{"formula": "a shorted capacitor of polar (Pca21) ZrO2 (001) between Mo(110) electrodes", "case": "8 cation planes thick, bcc Mo strained to fit the film, abrupt single-domain model, polarization counted from cubic fluorite, with 1/2 O removed and 1/2 N added for each outermost cation at its top interface, polarized away from the top interface, at the interface that the polarization points away from", "xc": "r²SCAN+rVV10", "remark": "not checked against measurements", "density of atomic contacts across the interface between film-side O and electrode-side Mo [per nm²]": 8.8, "minimum O(film)–Mo(electrode) interatomic distance d_min [angstrom]": 2.07, "mean interfacial bond length between film O and electrode Mo [angstrom]": 2.16, "density of atomic contacts across the interface between film-side N and electrode-side Mo [per nm²]": 11.3, "minimum N(film)–Mo(electrode) interatomic distance d_min [angstrom]": 2.07, "mean interfacial bond length between film N and electrode Mo [angstrom]": 2.13}